{"compound": "α-In2Se3-structured Ga2Se3 single layer", "system": "in a form with both metals fourfold, on its own relaxed lattice", "method": "LDA", "remark": "not checked against measurements; the gap closes away from the polar form, so it's sensitive to the k-mesh", "energy relative to the polar form [meV per 5-atom cell]": 85.28}